Simulation summary

Compound  Space group  Case  Method  Remark  Smallest-magnitude principal value of the ¹¹B hyperfine tensor [MHz]  Intermediate-magnitude principal value of the ¹¹B hyperfine tensor [MHz]  ¹¹B principal hyperfine component Azz (largest in magnitude) [MHz]  Part of the ¹¹B hyperfine constant a_iso due to core-electron spin polarization [MHz]
h-BN  No. 194  complex of C on the B site and C on the N site, at the measured lattice, charge -1, spin 1/2, about C2v symmetry, nucleus: B with 3 N at 1.42 to 1.45 Å, 4.35 Å from the atom with the most spin, mean of 2 alike  hybrid DFT (HSE06)  in a test radical the isotropic part was over 25% off the all-electron value  -0.45  0.45  3.51  -1.96